Q: What does rev-vdW-DF2 give for the reaction N₂O* → NO* + N* on Ru(0001) precovered with 1.3 COD per nm² (1.59 nm² cell, cod: 1,5-cyclooctadiene)?
A: The N-N distance in the transition state (breaking bond) is 1.68 Å, the magnitude of the transition state's imaginary frequency (rigid slab) is 325 cm-1, the net Bader charge on the adsorbate in the transition state is -1.30 e and the zero-point correction to the forward barrier is -0.02 eV.